Simulation summary

Crystal, System, Theory, Remark, Result
bare Ru(0001), "bis(ethylcyclopentadienyl)ruthenium adsorbed on a full inhibitor layer of imidazole (bound by imidazole → C3H3N2* + ½ H2; 4.4 per nm²), 1.57 nm² cell", transition-state theory on rev-vdW-DF2//r²SCAN+rVV10, not checked against measurements; with estimated vibrations, common logarithm of k_des in s⁻¹ for the molecularly adsorbed species leaving intact at 150 °C 12.6
aminated m-HfO2(001) with 3.8 bridging NH2/nm² and 3.8 bridging OH/nm², "reaction Ru(tmm)(CO)3 → Ru(tmm)(CO)2* + CO (Ru(tmm)(CO)3 = tricarbonyl(trimethylenemethane)ruthenium), 1.06 nm² cell", r²SCAN+rVV10, "this method missed its lab check on barriers; a lower path may exist; a lower, reacted state exists; the slab has a lower form", ΔE‡ (from the adsorbed state) 1.66 eV
clean copper (111) surface, "reaction AlEt3 → AlEt2* + Et* (AlEt3 = triethylaluminium) at a full inhibitor layer of aniline (bound by aniline → C6H6N* + ½ H2; 5.4 per nm²), 1.48 nm² cell, gas at 10 Pa", transition-state theory on rev-vdW-DF2//r²SCAN+rVV10, "not checked against measurements; a structure isn't fully relaxed; a surface atom is drawn up, over an unknown barrier; an inhibitor lifts off the surface, over an unknown barrier; from a constrained structure, not a true saddle; includes a rearrangement of the surface; the final products' energy is unknown; the inhibitors move aside, over an unknown barrier; with estimated vibrations", "log10 of the net rate per site in s⁻¹ at 150 °C, ignoring competing reactions -44.4; log10 of the net rate per site in s⁻¹ at 250 °C, ignoring competing reactions -36.3; log10 of the net rate per site in s⁻¹ at 350 °C, ignoring competing reactions -30.7"
bare TiN(100) surface, "RuO4 adsorbed on a full inhibitor layer of benzaldehyde (bound by benzaldehyde → benzaldehyde*; 2.2 per nm²), 1.78 nm² cell", transition-state theory on r²SCAN+rVV10, not checked against measurements; with estimated vibrations, Arrhenius E_des for intact molecular desorption at 250 °C 6.32 eV; log10 of the prefactor of molecular desorption in s⁻¹ at 250 °C 17.8; common logarithm of k_des in s⁻¹ for the molecularly adsorbed species leaving intact at 150 °C -57.5; common logarithm of k_des in s⁻¹ for the molecularly adsorbed species leaving intact at 250 °C -43.1; common logarithm of k_des in s⁻¹ for the molecularly adsorbed species leaving intact at 350 °C -33.3
(2×1) oxygen-covered Mo(110) surface (½ ML in threefold sites), "MoO2Cl2 adsorbed, 1.12 nm² cell, gas at 10 Pa", transition-state theory on rev-vdW-DF2//r²SCAN+rVV10, not checked against measurements; a bond of the adsorbed molecule is much longer than in the gas, "log10 of the equilibrium fractional coverage by the intact molecule at 250 °C, ignoring reactions 0.0"
"amorphous SiO2 with a methylated surface, used as a model of SiOCH, having 2.8 Si-CH3 and 1.4 OH per square nanometer", "reaction O-[C3H9Si]* + NiCp2 → O-Ni(C5H5)* + [C3H9Si]C5H5 (NiCp2 = bis(cyclopentadienyl)nickel) at a full inhibitor layer of (dimethylamino)trimethylsilane (bound by SiMe3(NMe2) + H* → SiC3H9* + C2H7N; 0.7 per nm²), 1.45 nm² cell", r²SCAN+rVV10, not checked against measurements; one patch of a glass that a learned potential made; the slab may have a lower form, adsorbed-product state energy with respect to the isolated reactants 1.10 eV
bare W(110), "reaction Hf(NMe2)4 → Hf(NMe2)3* + NMe2* (Hf(NMe2)4 = tetrakis(dimethylamido)hafnium) at a full inhibitor layer of diethyl disulfide (bound by Et2S2 → 2 C2H5S*; 2.7 per nm²), less one molecule per cell,, 1.48 nm² cell", r²SCAN+rVV10, "an unconfirmed saddle; the inhibitors move aside, over an unknown barrier; the reference layer relaxed to a lower form", reacting Hf···N separation at the transition state 3.92 Å; reacting N···W separation at the transition state 2.06 Å
bare Co(0001), "reaction [C4H9O3P]H* + MoCl5 → [C4H9O3P]MoCl4* + HCl at a full inhibitor layer of butylphosphonic acid (bound by BuPO3H2 → PC4H10O3* + ½ H2; 5.4 per nm²), less one molecule per cell,, 1.47 nm² cell, gas at 10 Pa", transition-state theory on rev-vdW-DF2//r²SCAN+rVV10, "not checked against measurements; an upper limit; each molecule is taken to wait as the bound ion; from a constrained structure, not a true saddle; the top may be a constrained point on the way into the layer; with estimated vibrations", log10 γ (γ = reaction probability per collision) at 400 °C -8.8
"disordered RuO2/Ru(0001) with 3.8 OH nm⁻², a stand-in for ruthenium's native oxide", "reaction O-H* + Hf(NMe2)4 → O-Hf(NMe2)3* + HNMe2 (Hf(NMe2)4 = tetrakis(dimethylamido)hafnium) at a full inhibitor layer of acetylacetone (enol) (bound by Hacac + OH* → C5H7O2* + H2O; 2.5 per nm²), 1.57 nm² cell", r²SCAN+rVV10, not checked against measurements; its electronic state is in doubt; one patch of a glass that a learned potential made, "ΔE_TS (vs. separated reactants) -1.24 eV; ΔE‡ (from the adsorbed state) 0.30 eV; inhibitor-induced shift in transition-state energy (inhibited minus uninhibited surface, each at its best site) 2.09 eV; adsorbed-product state energy with respect to the isolated reactants -1.34 eV"
"amorphous MoO3 with 4.1 OH per nm² (a model of molybdenum's native oxide), carrying the product of Ru(chd)(CO)3 → Ru(chd)(CO)2* + CO", "H2 adsorbed, 1.46 nm² cell", r²SCAN+rVV10, one patch of a glass that a learned potential made; the precursor's own reaction is doubtful, "dipole moment change per cell upon adsorption (positive end outward = positive) -0.03 e Å; ΔZPE for adsorption 0.09 eV; harmonic-limit adsorption entropy at 250 °C, 1 bar -91 J/(mol K)"
pristine amorphous Al2O3, "reaction [C6H5N]H* + Ru(EtCp)2 → [C6H5N]Ru(EtCp)* + EtCpH (Ru(EtCp)2 = bis(ethylcyclopentadienyl)ruthenium) at a full inhibitor layer of aniline (bound by aniline → C6H6N* + H*; 2.7 per nm²), 1.11 nm² cell, gas at 10 Pa", transition-state theory on r²SCAN+rVV10, not checked against measurements; an unconfirmed saddle; one patch of a glass that a learned potential made; with estimated vibrations, Arrhenius activation energy for reaction from the adsorbed state (250 °C) 3.86 eV; log10 of the frequency factor for reaction of the adsorbed molecule in s⁻¹ at 250 °C 13.7; base-10 logarithm of the unimolecular rate constant from the adsorbed state in s⁻¹ at 250 °C -23.5; log10(k_−1/s⁻¹) for the reverse step at 250 °C -0.5; log10 γ (γ = reaction probability per collision) at 250 °C -30.2
wurtzite-phase ZnO(0001) hydroxylated to a coverage of 5.6 bridge-bonded OH per nm², "HfCl4 adsorbed on a full inhibitor layer of (dimethylamino)trimethylsilane (bound by SiMe3(NMe2) + H* → SiC3H9* + C2H7N; 2.8 per nm²), 1.44 nm² cell, gas at 10 Pa", transition-state theory on HSE06-D3(BJ)//r²SCAN+rVV10, not checked against measurements; it binds more strongly between the inhibitors; rates may be too high at low temperature; the polar slab has an unscreened field; with estimated vibrations, "log10 of the equilibrium fractional coverage by the intact molecule at 250 °C, ignoring reactions -9.3"